crystal & space group & case & theory & CBM depth below vacuum [eV] \\
\hline
orthorhombic TlTaSe3 & Pnma, #62 & (001) surface plane, thickness t = 14.7 Å & PBEsol & 4.85 \\